First-principles data

interstitial hydrogen in amorphous InGaZnO4, independent structural model 3 with 168 atoms
functional: r2SCAN + transition-state theory
remark: a learned potential made the glass; not checked against measurements
D(H⁺)/D(D⁺) at 100 °C: 1.8
D(H⁺)/D(D⁺) at 200 °C: 1.6
D(H⁺)/D(D⁺) at 300 °C: 1.6
D(H⁺)/D(D⁺) at 400 °C: 1.5